First-principles data

r²SCAN run on Ru_Cu substitutional defect at the Σ5(310)[001] STGB in fcc Cu, GB coverage: 1 Ru/(0.20 nm²), loading: tension along the GB normal, T: 0 K, lateral lattice: fixed, bicrystal: 40 sites, min. width: 3.6 Å, GB spacing: 12 Å, strain reference: clean bicrystal length finished: distance between the Cu-Ru neighbours that the load stretches most (at the highest stress) = 3.89 Å, radius of the largest void, to the nearest nucleus (at the highest stress) = 2.2 Å, largest lateral slip between neighbouring atoms (at the highest stress) = 0.5 Å